r²SCAN predicts that the (001) surface of Gd2Si2O7 [P41212] has an ionization potential of 5.69 eV.
r2SCAN+rVV10 predicts that the (310) surface of Ba2SiH4 [Imm2, #44] has an ionization potential of 2.98 eV.
r2SCAN+U predicts that the (100) surface of Hg4Ti6Ta4O25 [C2] has an ionization potential of 6.28 eV.
r²SCAN predicts that the (210) surface of orthorhombic TiLa2O5 has an ionization potential of 6.09 eV.
r²SCAN gives the (001) surface of Na2CaC2O6 [P-4, #81] an ionization potential of 5.25 eV.
r²SCAN predicts that the (100) surface of KSH [P21/m] has an ionization potential of 4.79 eV.
r²SCAN predicts that the (0001) surface of AuY2KO4 [P-3m1, #164] has an ionization potential of 1.25 eV.
r²SCAN predicts that the (0001) surface of Tl2Ca4Te5 [P-3m1] has an ionization potential of 4.16 eV.
r²SCAN gives the (10-1) surface of lead metaborate (PbB2O4) [P2/c, #13] an ionization potential of 5.20 eV.
r2SCAN+rVV10 predicts that the (100) surface of ThTl2Te3 [Pnma, #62] has an ionization potential of 4.50 eV.
r²SCAN predicts that the (221) surface of PdHf7O16 [C2/c] has an ionization potential of 6.53 eV.
r2SCAN+rVV10 predicts that the (010) surface of indium(I) iodide (InI) [Cmcm, #63] has an ionization potential of 4.66 eV.